{"compound": "GaN", "system": "substitutional In on the Ga site paired with a N-site vacancy, charge 0, spin 1/2, about Cs symmetry, nucleus: Ga with 3 N at 1.95 Å, with the most spin", "method": "r2SCAN on HSE06 geometries", "remark": "the isotropic part lacks core polarization; in a test radical the isotropic part was over 25% off the all-electron value", "isotropic ⁶⁹Ga hyperfine coupling a [MHz]": 1265, "axial ⁶⁹Ga hyperfine coupling b (A∥ = a + 2b) [MHz]": 57.2}
{"compound": "beta-Ga2O3", "space_group": "C2/m", "system": "Tc on Ga's site, charge +1, spin 3/2, on the Ga site with 6 O at a mean 2.00 Å, about Cs symmetry, nucleus: Ga with 6 O at 1.91 to 2.13 Å, 3.14 Å from the atom with the most spin, mean of 2 alike", "method": "PBEsol on HSE06 geometries", "remark": "the isotropic part lacks core polarization", "isotropic ⁶⁹Ga hyperfine coupling a [MHz]": 37.2, "axial ⁶⁹Ga hyperfine coupling b (A∥ = a + 2b) [MHz]": 1.16}